At the DFT-PBEsol level, the monoclinic PtPd3Ag2 (001) surface [P21/m, No. 11] (8.4 Å film) shows a density of states within about 0.2 eV of the Fermi level of 1.141 states/eV per atom.
At the DFT-HSE06 level, the (100) surface of Zr2TiGeO8 [Cmmm] (9.9 Å film) shows a mean distance to the nearest neighbour of 1.898 Å, a distance between the film's outermost nuclei of 9.152 Å and a shortest distance between two atoms of 1.787 Å.
According to vdW-DF2, Zn substituting for Cd (site 4 of 6) in Cd6HgSe7 [R3m] (1 in 18) (remark: doubtful: it includes the strain energy of another functional's geometry) has a substitution energy of -0.18 eV.
According to EAM (force field), Fe5Pt4Pd [P2/m] has a lowest optical phonon at the zone centre (negative if imaginary) of 45.34 cm⁻¹.